DFT results

Li₂TlPO₄ [I4̄2m], under uniaxial strain of -1% in the [100] direction | r2SCAN meta-GGA | E(ε) − E(0) 0.158 meV atom⁻¹ | uniaxial normal stress (compression negative) -0.395 GPa
InAlN₂ [P3m1], under uniaxial strain of -0.8% in the [11̄00] direction | PET-MAD-S 1.6 (machine-learned potential) | mean atomic volume 12.8 Å^3/atom
Ga₃AlP₂Sb₂ [Cmm2], under uniaxial strain of +3% in the [001] direction | B3LYP | mean atomic volume 25.8 Å^3/atom
SiSn [R3̄m], +1% uniaxial deformation along [0001], cell otherwise fixed | LAK | N(E) within ~0.2 eV of EF 0.162 states/eV per atom | mean magnitude of the group velocity on the Fermi surface 4.480 10⁵ m/s
Pd₃Se₂ [R32], at a pressure of 10 GPa | PBEsol+SOC | N(E) within ~0.2 eV of EF 0.335 states/eV per atom
HfSe₃ [P2₁/m] | HSE06+D3(BJ) | mean atomic volume 22.3 Å^3/atom
LiAgCdSiSe₃Te [P1] | HSE06 hybrid DFT | E_form -0.64 eV/atom
LaGa₃Al₄ [P4/mmm] | PET-OMat-S (machine-learned potential) | E_form -0.25 eV/atom